Calculated properties

Formula  Symmetry  System  experimental value  Theory  Result
Tm3S4  I4/mmm  -  -  r2SCAN+rVV10  crystal density 6.83 g/cc; density of states at the Fermi level 0.211 per eV per atom
silicon carbide  Pbca  carriers: both  -  HSE06 with spin-orbit coupling where it matters, at 300 K  electron density-of-states effective mass (HSE06) 0.67 m₀; density of states effective mass of holes calculated with the HSE06 hybrid functional 0.91 m₀
Li3Sm3Te2O12(110) surface  Ia-3d  -  -  r²SCAN  surface energy γ 1.3 J/m^2
CuAl4  I4/mmm  -  -  r²SCAN  magnetic moment per atom 0.0 μ_B/atom
Ba3Ga2Ge4  P-62m  -  -  anisotropic Eliashberg theory in r2SCAN  anisotropic Eliashberg Tc (r2SCAN) 0.9 K
ζ-vanadium pentoxide  -  temperature: 300  V2O5 (Pmmn): thermal conductivity = 4.4 W/(m K) (298 K)  Boltzmann equation in the hybrid HSE06  direction-averaged lattice thermal conductivity κ_lat at 300 K from the HSE06 phonon BTE 4.04 W/mK; HSE06-BTE phonon thermal conductivity at 300 K, minimised over all directions 1.95 W/mK; ratio of maximum to minimum directional lattice thermal conductivity at 300 K from the Boltzmann transport equation with HSE06 3.28; HSE06-BTE average phonon linewidth normalized by frequency at 300 K 3.24 %; off-diagonal share of the lattice thermal conductivity at 300 K in an HSE06 BTE calculation 13.80 %
Cs4GeSe4  P-43n  -  -  HSE  calculated min. direct gap 3.05 eV
scheelite-type barium tungstate  I41/a  -  -  r2SCAN+U  G-modulus 26 GPa; Young's modulus of elasticity 69 GPa